Computed values

When the cesium nickel oxide Cs2NiO4 (space group Pnma) is calculated with DFT (r2SCAN), the formation energy per atom is -0.97 eV per atom. When Sc2CSe (space group P63/mmc) is calculated with DFT (r2SCAN), the formation energy per atom is -1.39 eV per atom. We ran DFT (PBEsol) on Ti7C4Bi3 (space group Immm) and found that its formation energy per atom is -0.66 eV per atom. When Li3Sb(OH)6F2 (space group R-3m) is calculated with r²SCAN+rVV10, the formation energy per atom is -1.74 eV per atom. When V2OF8 (space group Cc) is calculated with r²SCAN+U+rVV10, the formation energy per atom is -2.73 eV per atom. We ran DFT (r2SCAN) on intermetallic OsIrAl3 (space group I4mm) and found that its formation energy per atom is -0.74 eV per atom. When the thallium hafnium oxide Tl2HfO3 (space group P21/m) is calculated with DFT (r2SCAN), the formation energy per atom is -2.18 eV per atom. We ran hybrid DFT (HSE06) on the cesium sodium bismuth oxide Cs2NaBiO3 (space group P213) and found that its formation energy per atom is -1.29 eV per atom. We ran DFT (r2SCAN) on the yttrium palladium boride Y2Pd6B (space group R-3m) and found that its formation energy per atom is -0.85 eV per atom. We ran DFT (r2SCAN) on Al2GaAg2LiO6 (space group R-3m) and found that its formation energy per atom is -2.17 eV per atom. When the calcium ruthenium boride CaRu2B2 (space group Fddd) is calculated with DFT (r2SCAN), the formation energy per atom is -0.41 eV per atom. We ran r²SCAN+rVV10 on AsS3 (space group R-3c) and found that its formation energy per atom is -0.04 eV per atom. We ran r²SCAN+rVV10 on LiCdGaO3 (space group R-3m) and found that its formation energy per atom is -1.71 eV per atom. We ran r²SCAN+rVV10 on In4Sb3Te (space group P3m1) and found that its formation energy per atom is -0.23 eV per atom. When Zr2S (space group P63/mmc) is calculated with r²SCAN+rVV10, the formation energy per atom is -1.25 eV per atom. We ran r²SCAN+rVV10 on the lead platinum tin oxide Pb2PtSn3O12 (space group Cmmm) and found that its formation energy per atom is -1.41 eV per atom. We ran DFT (r2SCAN) on the potassium iridium zinc arsenide KIr4Zn2As2 (space group P4/mmm) and found that its formation energy per atom is -0.31 eV per atom. We ran DFT (r2SCAN) on the neodymium beryllium oxide Nd2Be2O5 (space group C2/c) and found that its formation energy per atom is -3.33 eV per atom. When the sodium indium germanide NaInGe2 (space group C2221) is calculated with r²SCAN+rVV10, the formation energy per atom is -0.15 eV per atom. We ran DFT (r2SCAN) on intermetallic Mn2RhAu (space group P4/nmm) and found that its formation energy per atom is -0.37 eV per atom. When Mo3Ga2N2 (space group P-6m2) is calculated with DFT (r2SCAN), the formation energy per atom is -0.33 eV per atom. We ran DFT (r2SCAN) on PtPbTeO6 (space group P-31c) and found that its formation energy per atom is -1.04 eV per atom. When the calcium erbium sulfide CaEr2S4 (space group Pnma) is calculated with DFT (r2SCAN), the formation energy per atom is -2.43 eV per atom. When the magnesium ruthenium chloride Mg2RuCl6 (space group C2/m) is calculated with r²SCANh, the formation energy per atom is -1.69 eV per atom.